HSE06 run on polar o-Hf₀.₅Zr₀.₅O₂ with 12.5% of the cations replaced by La and 3.12% of the O sites left vacant as compensation, fully relaxed, single Hf₁₄Zr₁₄La₄O₆₂ SQS (remark: not checked against measurements; the polar phase is strongly distorted) finished: Hill bulk modulus = 187 GPa, Hill shear modulus = 83 GPa